DFT results

Task: estimate the HSE06 on r2SCAN geometries result for an O atom (neighbours Zn at 2.05 Å (which has 5 O), In at 2.17 Å (4 O), In at 2.22 Å (4 O), In at 2.23 Å (5 O); 1.99 Å from the defect) at an O vacancy (charge +1; the missing O was bonded to 2 In and 1 Zn; nearest metals In at 1.6 Å, Zn at 2.1 Å, In at 2.5 Å, In at 2.6 Å and Zn at 2.7 Å) in amorphous In-Zn oxide (In:Zn = 5:1) (remark: not checked against measurements; a learned potential made the glass; it may ionize in a larger cell; this form is never the stable one in HSE06).
Answer: ¹⁷O isotropic hyperfine coupling constant -96.0 MHz, principal ¹⁷O HFCC (smallest in magnitude) -78.0 MHz, intermediate-magnitude principal value of the ¹⁷O hyperfine tensor -80.0 MHz and principal ¹⁷O hyperfine coupling constant of largest magnitude -130 MHz

Q: What does HSE06 on r2SCAN geometries give for an O atom (neighbours Zn at 1.82 Å (which has 3 O), Zn at 1.94 Å (4 O), Zn at 1.94 Å (4 O); 3.07 Å from the defect) at an O vacancy holding one H (charge 0; as H on metal; the missing O was bonded to 1 Ga and 3 Zn; nearest metals Ga at 1.7 Å, Zn at 2.1 Å, Zn at 2.1 Å, Zn at 2.5 Å and Ga at 3.2 Å) in amorphous GaZnO_x (Ga/Zn = 1/5) (remark: not checked against measurements; a learned potential made the glass; this form is never the stable one in HSE06)?
A: The ¹⁷O isotropic hyperfine coupling constant is -32.5 MHz, the principal ¹⁷O HFCC (smallest in magnitude) is -23.4 MHz, the intermediate-magnitude principal value of the ¹⁷O hyperfine tensor is -23.5 MHz and the principal ¹⁷O hyperfine coupling constant of largest magnitude is -50.5 MHz.

Task: estimate the LAK on r2SCAN geometries result for an O atom (neighbours Ga at 1.87 Å (which has 4 O), Zn at 1.97 Å (4 O), In at 2.07 Å (4 O); 3.95 Å from the defect) at an O vacancy holding two H (charge +1; as H2; the missing O was bonded to 1 In, 1 Ga and 1 Zn; nearest metals In at 2.1 Å, Zn at 2.4 Å, Zn at 2.9 Å, Ga at 3.0 Å and Ga at 3.2 Å) in amorphous InGaZnO4 cooled from the melt at 3 K/ps (remark: not checked against measurements; a learned potential made the glass; it may ionize in a larger cell; this form is never the stable one in HSE06).
Answer: ¹⁷O isotropic hyperfine coupling constant -57.2 MHz, principal ¹⁷O HFCC (smallest in magnitude) -46.0 MHz, intermediate-magnitude principal value of the ¹⁷O hyperfine tensor -46.4 MHz and principal ¹⁷O hyperfine coupling constant of largest magnitude -79.2 MHz

Task: estimate the LAK on r2SCAN geometries result for an O atom (neighbours Ga at 1.86 Å (which has 5 O), Ga at 1.86 Å (5 O), Ga at 1.90 Å (5 O); H at 2.23 Å; 2.23 Å from the defect) at interstitial H (charge 0; as unbonded H; nearest metals Ga at 2.4 Å, Ga at 2.7 Å, Ga at 2.8 Å, Ga at 2.9 Å and Ga at 3.0 Å) in amorphous Ga2O3 (remark: a learned potential made the glass; this form is never the stable one in HSE06).
Answer: ¹⁷O isotropic hyperfine coupling constant -51.8 MHz, principal ¹⁷O HFCC (smallest in magnitude) -40.0 MHz, intermediate-magnitude principal value of the ¹⁷O hyperfine tensor -40.0 MHz and principal ¹⁷O hyperfine coupling constant of largest magnitude -75.5 MHz

Q: What does HSE06 on r2SCAN geometries give for an O atom (neighbours Ga at 1.82 Å (which has 4 O), Ga at 1.86 Å (3 O), Zn at 2.00 Å (4 O); 2.72 Å from the defect) at an O vacancy (charge +1; the missing O was bonded to 2 Ga and 1 Zn; nearest metals Ga at 1.9 Å, Zn at 2.3 Å, Ga at 2.4 Å, Ga at 2.9 Å and Ga at 3.3 Å) in amorphous GaZnO_x (Ga/Zn = 2/1) (remark: not checked against measurements; a learned potential made the glass; this form is never the stable one in HSE06)?
A: The ¹⁷O isotropic hyperfine coupling constant is -75.0 MHz, the principal ¹⁷O HFCC (smallest in magnitude) is -62.0 MHz, the intermediate-magnitude principal value of the ¹⁷O hyperfine tensor is -63.0 MHz and the principal ¹⁷O hyperfine coupling constant of largest magnitude is -101 MHz.

Q: What does HSE06 on r2SCAN geometries give for an O atom (neighbours Zn at 1.94 Å (which has 3 O), Ga at 1.97 Å (4 O), Zn at 2.00 Å (4 O), Zn at 2.06 Å (4 O); 2.47 Å from the defect) at an O vacancy (charge +1; the missing O was bonded to 2 In and 2 Zn; nearest metals Zn at 1.8 Å, In at 2.2 Å, In at 2.5 Å, Zn at 2.6 Å and Ga at 3.3 Å) in amorphous phase of In-Ga-Zn-O with 1:1:2 cation stoichiometry (remark: not checked against measurements; a learned potential made the glass; this form is never the stable one in HSE06)?
A: The ¹⁷O isotropic hyperfine coupling constant is -51.4 MHz, the principal ¹⁷O HFCC (smallest in magnitude) is -45.3 MHz, the intermediate-magnitude principal value of the ¹⁷O hyperfine tensor is -45.6 MHz and the principal ¹⁷O hyperfine coupling constant of largest magnitude is -63.3 MHz.

Q: What does r2SCAN give for an O atom (neighbours Ga at 1.83 Å (which has 5 O), Ga at 1.90 Å (5 O), In at 2.11 Å (4 O); 3.2 Å from the defect) at an O vacancy (charge +1; the missing O was bonded to 1 In and 3 Ga; nearest metals Ga at 2.1 Å, In at 2.1 Å, Ga at 2.2 Å, Ga at 2.4 Å and Ga at 3.2 Å) in amorphous InGaO_x (In/Ga = 1/2) (remark: not checked against measurements; a learned potential made the glass; it may ionize in a larger cell; this form is never the stable one in HSE06)?
A: The ¹⁷O isotropic hyperfine coupling constant is -83.0 MHz, the principal ¹⁷O HFCC (smallest in magnitude) is -72.0 MHz, the intermediate-magnitude principal value of the ¹⁷O hyperfine tensor is -72.0 MHz and the principal ¹⁷O hyperfine coupling constant of largest magnitude is -105 MHz.

Q: What does HSE06 on r2SCAN geometries give for an O atom (neighbours Ga at 1.87 Å (which has 4 O), Ga at 1.90 Å (3 O), Zn at 2.05 Å (4 O), Zn at 2.23 Å (5 O); 3.41 Å from the defect) at an O vacancy (charge +1; the missing O was bonded to 3 Ga; nearest metals Ga at 2.0 Å, Ga at 2.4 Å, Ga at 2.5 Å, Ga at 3.1 Å and Zn at 3.5 Å) in amorphous GaZnO_x (Ga/Zn = 5/1) (remark: not checked against measurements; a learned potential made the glass; this form is never the stable one in HSE06)?
A: The ¹⁷O isotropic hyperfine coupling constant is -89.0 MHz, the principal ¹⁷O HFCC (smallest in magnitude) is -78.0 MHz, the intermediate-magnitude principal value of the ¹⁷O hyperfine tensor is -78.0 MHz and the principal ¹⁷O hyperfine coupling constant of largest magnitude is -110 MHz.

Task: estimate the HSE06 on r2SCAN geometries result for an O atom (neighbours Zn at 1.91 Å (which has 4 O), In at 2.10 Å (6 O), In at 2.10 Å (5 O); 7.5 Å from the defect) at an O vacancy holding two H (charge +1; as two H on metals; the missing O was bonded to 2 In and 2 Zn; nearest metals Zn at 2.1 Å, In at 2.3 Å, In at 2.5 Å, In at 3.0 Å and Zn at 3.3 Å) in amorphous InZnO_x (In/Zn = 2/1) (remark: a learned potential made the glass; the structure isn't a minimum in HSE06; this form is never the stable one in HSE06).
Answer: ¹⁷O isotropic hyperfine coupling constant -3.3 MHz, principal ¹⁷O HFCC (smallest in magnitude) 3.9 MHz, intermediate-magnitude principal value of the ¹⁷O hyperfine tensor 4.3 MHz and principal ¹⁷O hyperfine coupling constant of largest magnitude -18.2 MHz